Calculated properties

crystal  system  theory  remark  result
bixbyite yttrium oxide  germanium-germanium pair (Ge_Y–Ge_Y), charge state 0, Y site with 6 O neighbours at 2.25–2.33 Å and Y site with 6 O neighbours at 2.28 Å  r2SCAN meta-GGA  -  net Bader charge of one yttrium atom located 5.1 Å from the centre of the defect 2.20 e; net Bader charge of one yttrium atom located 5.4 Å from the centre of the defect 2.21 e
m-hafnium oxide  tungsten-yttrium pair (W_Hf–Y_Hf), charge +1, atom: Y with 7 O at 2.15 to 2.37 Å, part of the defect  r2SCAN meta-GGA  -  ground-state Bader charge of Y 2.24 e
alpha-alumina  yttrium-vacancy pair (Y_Al–Vac_O), charge +2, atom: Y with 8 O at 2.08 to 3.03 Å, part of the defect  r2SCAN meta-GGA  -  ground-state Bader charge of Y 2.19 e
single interstitial Y atom in a-LaAlO₃  charge +2 e, most stable site in each amorphous cell, cell-averaged  r2SCAN meta-GGA  a learned potential made the glass; charge or spin leaves the guest in some cells  Bader charge on the Y atom 2.00 e; total magnetic moment 1 μB